{"formula": "Ti4S4TeSe3", "sg": "P3m1", "case": "sheet, 2 layers", "xc": "r2SCAN+D3(BJ)-ATM+SOC", "work function [eV]": 5.49}